compound & space group & case & functional & remark & result & experiment \\
\hline
WGe2 & I4/mmm & Li_Ge, 1 in 18 & PBEsol & - & ΔE_sub 0.12 eV & - \\
Cs2CoS2F & P-3m1 & Tl_Cs, 1 in 8 & HSE06 & - & computed largest eigenvalue gap in the neighborhood of the Fermi level 1.908 eV; computed E_gap (HOMO-LUMO) 1.908 eV & - \\
MnNi6Zn & P-6m2 & V_Ni[0] (site 2 of 2), 24-atom cell, from the pure elements & HSE06 & doubtful: it includes the strain energy of another functional's geometry & formation energy 1.15 eV & - \\
TaIr2 & Cmmm & - & MACE-MPA-0 (machine-learned potential) & - & bulk modulus 344 GPa & - \\
Ba3Zn4Ga2 & C2/m & Ge_Ga, 16.7% Ge & HSE06 & - & density of states within about 0.4 eV of the Fermi energy 0.576 states/eV per atom & - \\
Sc4PtAu3 & Pmmm & - & r2SCAN+rVV10 & - & density of states within about 0.4 eV of the Fermi energy 0.663 states/eV per atom & - \\
Sc4Zn & I4/mmm & (101) face, 6.4 Å film & HSE12 & - & work function 2.80 eV & - \\
Rb2PdO2 & Cmc21 & (010) surface, 5.6 Å film & HSE06 & - & mean nearest-neighbor separation 2.346 Å; film thickness t from the outermost nuclear positions 4.579 Å; shortest interatomic distance d_min 2.051 Å & - \\
Ag4Sn2Se5 & C2/m & Bi substituting for Sn, 1 in 6 & LDA & doubtful: it includes the strain energy of another functional's geometry & ΔE_sub 0.23 eV & - \\
In6GaP5As2 & Cm & - & r2SCAN & - & computed largest eigenvalue gap in the neighborhood of the Fermi level 0.353 eV; computed E_gap (HOMO-LUMO) 0.353 eV & - \\
Ti3Bi & C2 & Ti_i[0], 32-atom cell, Ti-rich & PBEsol & - & formation energy 1.40 eV & - \\
Ti2NbPd8 & C2/m & - & PBEsol & - & formation enthalpy -0.56 eV per atom & - \\
Cu2InFeSe4 & I-42m & Ag substituting for Cu, 1 in 8 & PBEsol+DMFT & - & largest long-lived d-shell local moment in the paramagnetic state 3.206 μ_B; largest instantaneous d-electron local moment 3.304 μ_B & - \\
LuCuIn & P-62m & (10-10) face, 12.6 Å film & AM05 & - & computed band gap Eg 0.00 eV & - \\
Cd2HgO3 & Imm2 & (010) face, 10.8 Å film & HISS+SOC & - & ionization energy 6.82 eV & - \\
In2VO5 & Cmcm & (001) face, 10.3 Å film & r2SCAN & - & CBM depth below vacuum 4.51 eV & - \\
Pt2In3 & P-3m1 & - & PBEsol & - & atomic volume 19.8 Å³/atom & - \\
Ti4C2SbP & P-6m2 & Pb_Sb, 1 in 4 & r2SCAN & - & ΔE_sub 0.29 eV & - \\
Zn3N2 & Ia-3 & - & r2SCAN & - & a 9.716 Å & a = 9.777 Å \\
Cs2CdNiF6 & Fm-3m & - & MACE-MPA-0 (machine-learned potential) & not the ground state & bulk modulus 55 GPa & - \\
YMn2B2 & I4/mmm & (100) face, 6.9 Å film & LDA & - & density of states within about 0.2 eV of the Fermi energy 1.024 states/eV per atom; spin polarization around the Fermi energy -10.54 %; max. atomic spin moment ms 2.852 μ_B & - \\
Co7Pt6 & R-3m & - & MEAM (force field) & without LO-TO splitting & highest-frequency Γ mode without LO–TO splitting 1269 cm-1 & - \\
RhGeO4 & Cmmm & (100) face, 12.6 Å film & r2SCAN & - & mean nearest-neighbor separation 1.888 Å; film thickness t from the outermost nuclear positions 12.10 Å; shortest interatomic distance d_min 1.767 Å & - \\
TiTaFeCo & F-43m & (110) face, 4.2 Å film & r2SCAN & doubtful & density of states within about 0.2 eV of the Fermi energy 0.883 states/eV per atom; spin polarization around the Fermi energy -19.32 %; max. atomic spin moment ms 1.541 μ_B & - \\
Sc2WBiO8 & Cmmm & (010) face, 3.4 Å film & WC & - & density of states within about 0.2 eV of the Fermi energy 0.083 states/eV per atom & - \\
ordered Sn0.5Ge0.125Si0.375 & R3m & V_Si[0] (next to 3 Si and 1 Sn), 32-atom cell, from the pure elements & PBEsol & - & formation energy -0.75 eV & - \\
LaRuFeSi2 & I-4m2 & (100) surface, 8.2 Å film & PBEsol & - & density of states within about 0.2 eV of the Fermi energy 0.749 states/eV per atom; spin polarization around the Fermi energy -10.35 %; max. atomic spin moment ms 2.124 μ_B & - \\
Zr3Te & - & (110)-oriented film, about 10 Å thick & HISS & - & work function 3.77 eV & - \\
Sc2Te3 & Fddd & (100) face, 6.1 Å film & HSE06 & - & E_surf 0.67 J m-2 & - \\
UIn3 & Pm-3m & Ga_In, 1 in 24 & r2SCAN & doubtful: it includes the strain energy of another functional's geometry & ΔE_sub 0.07 eV & - \\
Au8Sn & I4/mmm & - & vdW-DF2 & - & atomic volume 21.6 Å³/atom & - \\
NiSbTe & P213 & (110) surface, 8.9 Å film & LDA & - & work function 4.71 eV & - \\